Simulation summary

GaSc3O6 (gallium scandium oxide) (space group R3, No. 146); r²SCAN; mean electron mass 1.89 electron masses